First-principles data

hybrid DFT (HSE06) run on A-gadolinium(III) oxide finished: magnetic moment = 2.80 μ_B/atom
GFN1-xTB (tight binding) run on S1 Se1 W1, 2D slab (remark: without LO-TO splitting) finished: maximum zone-center phonon frequency (no LO-TO splitting) = 411 1/cm
DFT (PBEsol) run on rhombohedral Al1 As1 Bi1 In1 [R3m] (remark: without LO-TO splitting) finished: maximum zone-center phonon frequency (no LO-TO splitting) = 342 1/cm
DFT (PBEsol) run on tetragonal lead zirconate titanate 50/50 (Pb₂ZrTiO₆) [I4mm] finished: unit-cell parameter a = 5.669 Å, cell length c = 8.297 Å, crystallographic density D_x = 8.090 g/cm³, mean nearest-neighbour distance = 2.051 Å, closest interatomic contact involving lead = 2.545 Å